When RuFe₂CrTa₂ (space group C2/m) is calculated with SevenNet-l3i5 (machine-learned potential) (remark: doubtful: the cell and its end members may not have kept one structure), the excess enthalpy over a mechanical mixture of R3̄m Ta₂CrFe₃ and R3̄m Ta₂CrRu₃ is 4.392 meV/atom.